First-principles data

crystal & symmetry & method & result \\
\hline
MoNiPt$_2$ & #139 & r²SCAN & mean Bader basin volume (Mo) 12.6 Å³; mean Bader basin volume (Ni) 10.7 Å³; mean Bader basin volume (Pt) 16.5 Å³ \\
CuNiCoO$_4$ & #12 & r2SCAN+U & mean Bader basin volume (Cu) 10.8 Å³; mean Bader basin volume (Ni) 7.5 Å³; mean Bader basin volume (Co) 7.1 Å³; mean Bader basin volume (O) 10.4 Å³ \\